When the reaction cyclo[CCHCHCHCH]* → cyclo[CCCHCHCH]* + H* on Rh(100) is calculated with harmonic transition-state theory on optB88-vdW//rev-vdW-DF2 (remark: the same calculation in rev-vdW-DF2 missed its lab check on barriers), the log10 of the forward rate constant in s⁻¹ at 200 °C is 7.3, the log10 of the forward rate constant in s⁻¹ at 300 °C is 8.3, the log10 of the forward rate constant in s⁻¹ at 400 °C is 9.1 and the log10(k_rev/s⁻¹) at 300 °C, per site at unit coverages is 8.5.
When the decomposition of surface-bound CH₃CH₂I to surface-bound CH₂CH₂I and H on Ru(0001) with 4.9 coadsorbed I atoms per nm² (1.02 nm² of surface per periodic cell) is calculated with harmonic transition-state theory on optB88-vdW//rev-vdW-DF2 (remark: the same calculation in rev-vdW-DF2 missed its lab check on clean surfaces' barriers), the log10 of the forward rate constant in s⁻¹ at 200 °C is 1.4, the log10 of the forward rate constant in s⁻¹ at 300 °C is 3.3, the log10 of the forward rate constant in s⁻¹ at 400 °C is 4.7 and the log10 of the reactive sticking probability at 300 °C, assuming no blocking by the layer is -7.1.